Formula  Space group  Theory  Largest spin moment within a sphere [μB]
orthorhombic AlB₂CrMn  Amm2, no. 38  r²SCAN  1.96
BaFeIrAs2  I-4m2  r²SCAN  2.87